First-principles data

With RPBE//r²SCAN+rVV10, we obtain for the etch step (*NH)SiF2(CH3) + HF(g) + NH3(g) → *NH2 + NH3(g) + SiF3(CH3)(g) (HF breaking the last Si-N back bond, with NH3 as the proton's relay) on α-cristobalite SiO2(101) with 4.9 single silanols per nm² (1.63 nm² cell) (remark: not checked against measurements; a better way to the gas may need less) a desorption energy E_des of both gas-phase products of -0.20 eV.